First-principles data

harmonic transition-state theory on RPBE//rev-vdW-DF2 gives the reaction CH3OH* → CH3* + OH* on Ir(100) a base-10 logarithm of the forward reaction rate constant in s⁻¹ at 200 °C of -3.6, a base-10 logarithm of the forward reaction rate constant in s⁻¹ at 300 °C of -0.6, a base-10 logarithm of the forward reaction rate constant in s⁻¹ at 400 °C of 1.5, a log10 of the reverse rate constant in s⁻¹ at 300 °C, per site at unit coverages of -4.4 and a log10 γ at 300 °C, γ = reaction probability per gas-surface collision of -16.2. r2SCAN on r2SCAN+rVV10 geometries predicts that a C atom (bonded to 3 H and C) of intact adsorbed EtOH on clean surface of HfO2 in the amorphous phase (coverage 0.84 per nm²) (remark: one small patch, and a learned potential made the glass; at best metastable, as a reacted form is lower) has a C Bader charge (ground state) of -0.01 e, a final-state Bader charge of C, including the core-hole charge of -1.12 e and an adsorbate Bader electron gain in the core-hole state (overstates charge transfer) of 0.11. transition-state theory with Eckart tunneling on ωB97M-V//ωB97X-D3(BJ) predicts that the gas-phase abstraction Ir(Me-amd)(CO)2 + H → Ir(CH3NC(CH2)NCH3)(CO)2 + H2 (Me-amd: N,N'-dimethylacetamidinate) (remark: not checked against measurements; the pair may be trapped as a complex) has a log10(k∞/k_coll) at 100 °C of -6.9, a log10(k∞/k_coll) at 200 °C of -6.1, a log10(k∞/k_coll) at 300 °C of -5.5 and a log10(k∞/k_coll) at 400 °C of -5.0. r2SCAN molecular dynamics gives the recoil ejection of Ge from the surface of pristine Ge(100) in the p(2×2) buckled-dimer reconstruction after an uptake of 0.8 O atoms nm⁻² (kick along the outward normal to the Ge atom, which has 2 Ge-Ge and 1 Ge-O bonds to the surface and lies 0.07 Å below the highest atom, 1.28 nm² cell at 0 K, one trajectory after a recoil of 6.258 eV, the departing fragment being the kicked atoms with any ligands that hung on them, less any that have broken away) an elevation gain of the departing fragment at 14.26 fs of 0.57 Å, an elevation gain of the departing fragment at 26.61 fs of 1.01 Å, an elevation gain of the departing fragment at 43.88 fs of 1.52 Å, an elevation gain of the departing fragment at 67.88 fs of 2.04 Å, an elevation gain of the departing fragment at 94.88 fs of 2.50 Å and an elevation gain of the departing fragment at 127.88 fs of 3.04 Å.